DFT results

With binary-encounter-Bethe (BEB) theory on Hartree-Fock orbitals with an ωB97M-V threshold, we obtain for gaseous ZnFCl (name: chlorofluorozinc) (remark: not checked against measurements) a σ_max (total electron-impact ionization) of 6.55 Å² and an electron energy at the ionization cross section maximum of 90 eV. With binary-encounter-Bethe (BEB) theory on Hartree-Fock orbitals with an ωB97M-V threshold, we obtain for gaseous Se(iPr) (name: isopropylselenium) (remark: not checked against measurements) a σ_max (total electron-impact ionization) of 12.1 Å² and an electron energy at the ionization cross section maximum of 68 eV. With binary-encounter-Bethe (BEB) theory on Hartree-Fock orbitals with an ωB97M-V threshold, we obtain for gaseous Bi(NH2)2 (name: diamidobismuth) (remark: not checked against measurements) a σ_max (total electron-impact ionization) of 10.0 Å² and an electron energy at the ionization cross section maximum of 66 eV. Calculations on gaseous Al(vinyl)2 (name: divinylaluminium) with binary-encounter-Bethe (BEB) theory on Hartree-Fock orbitals with an ωB97M-V threshold (remark: not checked against measurements) yield a σ_max (total electron-impact ionization) of 13.4 Å² and an electron energy at the ionization cross section maximum of 64 eV. With binary-encounter-Bethe (BEB) theory on Hartree-Fock orbitals with an ωB97M-V threshold, we obtain for gaseous WSCl4 (name: tetrachlorosulfidotungsten) (remark: not checked against measurements; Hartree-Fock's electronic state may differ from DFT's) a σ_max (total electron-impact ionization) of 19.0 Å² and an electron energy at the ionization cross section maximum of 71 eV. With binary-encounter-Bethe (BEB) theory on Hartree-Fock orbitals with an ωB97M-V threshold, we obtain for gaseous LaO (name: lanthanum monoxide) (remark: not checked against measurements; Hartree-Fock's electronic state may differ from DFT's) a σ_max (total electron-impact ionization) of 8.25 Å² and an electron energy at the ionization cross section maximum of 56 eV. Calculations on gaseous VI (name: vanadium monoiodide) with binary-encounter-Bethe (BEB) theory on Hartree-Fock orbitals with an ωB97M-V threshold (remark: not checked against measurements; its ionization threshold is unsure; Hartree-Fock's electronic state may differ from DFT's) yield a σ_max (total electron-impact ionization) of 9.97 Å² and an electron energy at the ionization cross section maximum of 50 eV. Calculations on gaseous SiH2(NMe3) (name: dihydrido(trimethylamine)silicon) with binary-encounter-Bethe (BEB) theory on Hartree-Fock orbitals with an ωB97M-V threshold (remark: not checked against measurements) yield a σ_max (total electron-impact ionization) of 15.1 Å² and an electron energy at the ionization cross section maximum of 66 eV.